First-principles data

GGA-PBEsol gives W2AlInS8 (C2/m) (C2/m order with 100% unlike pairs) a computed band gap of 0.00 eV.
r2SCAN50 predicts that tetragonal AuInGeSe₄ (I4̄) has a computed band gap of 3.68 eV.